ordered Tc3SnSb1.5As4.5 (space group C2, no. 5) by r2SCAN+rVV10 => ε(0) 38
InLuS2 (space group R-3m, no. 166) by r2SCAN+rVV10 => ε(0) 42